Calculated properties

amorphous Hf0.7Sc0.3O1.85/GaN | r²SCAN with hybrid band edges (remark: a learned potential made the glass; this method failed a lab check: barrier for electrons) | electron injection barrier: 1.939 eV
Cu (110)/HfS2 monolayer contact | r²SCAN+rVV10 with HSE06 band edges (remark: this method failed a lab check: a barrier's change between two contacts, against spectra) | n-type barrier height: 0.267 eV | p-type barrier height: 1.786 eV
gallium impurity on the Si site at the 4H-SiC(0001)/Ti3SiC2(0001) interface, 3.05×10¹⁴ per cm² | r2SCAN meta-GGA (remark: the cell has a built-in field; a lone dopant may differ; an idealized interface; this method failed its lab check on Si and Ge) | electron barrier height: 1.33 eV | hole barrier height: 1.27 eV
Pt(111) on PbO(001) (litharge structure) | r²SCAN+rVV10 with HSE06 band edges | n-type barrier height: 0.94 eV; vs experimental value: Pt on PbO: Schottky barrier for electrons 0.95 eV (300 K)